DFT results

MoNTa (space group P4/nmm), cadmium-on-molybdenum substitution (Cd_{Mo}), sublattice concentration 1/8 by PET-OMat-S (machine-learned potential) → substitution energy 2.84 eV
Hg2STe (space group P-4m2), P substituting for Te, 1 in 8 by r2SCAN → substitution energy 1.04 eV
C4NbTi4 (space group I4/m), silicon-on-carbon substitution (Si_{C}), sublattice concentration 1/16 by r2SCAN → substitution energy 3.46 eV
wurtzite-derived N3PZn2, selenium-on-phosphorus substitution (Se_{P}), sublattice concentration 1/6 by optPBE-vdW (remark: doubtful: it includes the strain energy of another functional's geometry) → substitution energy 5.76 eV
InN3Sc2 (space group P2/m), mercury-on-indium substitution (Hg_{In}), sublattice concentration 1/4 by TM (remark: doubtful: it includes the strain energy of another functional's geometry) → substitution energy 3.12 eV
Bi3SbSeTe5 (space group R3m), iodine-on-selenium substitution (I_{Se}), sublattice concentration 1/4 by HSE06+D3(BJ) → substitution energy 0.41 eV
IrSiTa (space group Pnma), aluminum-on-silicon substitution (Al_{Si}), sublattice concentration 1/8 by r2SCAN+SOC (remark: doubtful: it includes the strain energy of another functional's geometry) → substitution energy 0.69 eV
Cr6LaS8 (space group R-3), phosphorus-on-sulfur substitution (P_{S}) (3-fold site), sublattice concentration 1/16 by vdW-DF-cx (remark: doubtful: it includes the strain energy of another functional's geometry) → substitution energy 2.02 eV